First-principles data

Within TASK, a near-interface carbon interstitial in SiO₂/4H-SiC(112̄0) (0.8 Å into the amorphous SiO2 from interface 1, bonded to 1 C + 1 O at charge +2, bonded to 1 C + 1 O + 1 Si at charge 0) (remark: one site in one model; the same calculation in HSE06 missed its lab check) is found to have a defect level (+2/0) above E_V of 4H-SiC of 1.09 eV.